Computed values

Formula, Space group, Theory, Result
Ba₄LaTiNb₃O₁₅, P3m1, HSE, calculated minimum direct band gap 4.12 eV; bandgap calculated with spin–orbit coupling (SOC) 4.08 eV
Zr₂MnGa₈, P4/mmm, r²SCAN, V_zz(Zr) -1.10 ×10²¹ V/m²; quadrupole asymmetry parameter for zirconium 0.00; abs(C_Q) for Zr 4.66 MHz; maximum zirconium nuclear quadrupole resonance (NQR) frequency 1.40 MHz; V_zz(Mn) 2.04 ×10²¹ V/m²; quadrupole asymmetry parameter for manganese 0.00